With GGA-PBEsol, we obtain for the gallium aluminum phosphide Ga₅AlP₆ (No. 156) a V/N of 20.2 Å^3/atom.
Calculations on Te6O11Br2 (Cmcm) (+4.5% shear strain between [001] and [010]) with MACE-MPA-0 (machine-learned potential) yield an energy relative to the unstrained structure of 1.098 meV per atom and a tangential stress of 0.475 GPa.